An In atom (neighbours O at 2.08, 2.12, 2.25 and 2.32 Å; nearest metal Ga at 2.95 Å; 1.89 Å from the defect) with the most spin in its sphere at an O vacancy (charge +1; the missing O was bonded to 1 In and 2 Zn; nearest metals In at 1.9 Å, Zn at 2.4 Å, Zn at 2.7 Å, Ga at 3.2 Å and Ga at 3.4 Å) in amorphous InGaZnO4 of low density (4.75 g/cm³) was studied in LAK on r²SCAN geometries (remark: not checked against measurements; a learned potential made the glass; the isotropic part lacks core polarization; this form is never the stable one in HSE06), where its A_iso(¹¹⁵In) equals 4550 MHz, its principal hyperfine parameter Aii of ¹¹⁵In (smallest in magnitude) equals 4463 MHz, its ¹¹⁵In hyperfine coupling tensor principal component (intermediate in magnitude) equals 4472 MHz and its ¹¹⁵In A-tensor principal value (largest by absolute value) equals 4714 MHz.